Computed values

Task: estimate the r2SCAN-L result for Fe substituting for W in VWGeSi3 (space group Amm2) (1 in 6).
Answer: mean density of states in a window of roughly ±0.4 eV centred on E_F 0.339 states/eV per atom